Computed values

transition-state theory on HSE06-D3(BJ)//r²SCAN+rVV10 (no better than guessing on published processes) run on Si(100)-(2×1) with H-Si-Si-H dimers versus OH-terminated amorphous SiO₂ (4.1 groups/nm²), initial uptake of Si2Cl6 with no inhibitor, precursor supplied at 10 Pa (remark: r2SCAN+rVV10 missed its lab check on sticking probabilities; first steps on ideal surfaces, not a film's selectivity; one patch of a glass that a learned potential made; the limits are for a further step that takes 1 s or no time; the slab has a lower form; this approach missed its lab check on selectivity; uptake on SiO2 may be too low) finished: lower limit of log10 of the uptake rate on H-terminated Si over that on SiO2 (250 °C) = -10.4, lower limit of log10 of the uptake rate on H-terminated Si over that on SiO2 (400 °C) = -7.8, lower limit of log10 of the uptake rate on H-terminated Si over that on SiO2 (550 °C) = -6.2, upper limit of log10 of the uptake rate on H-terminated Si over that on SiO2 (250 °C) = -7.3, upper limit of log10 of the uptake rate on H-terminated Si over that on SiO2 (400 °C) = -5.4, upper limit of log10 of the uptake rate on H-terminated Si over that on SiO2 (550 °C) = -4.2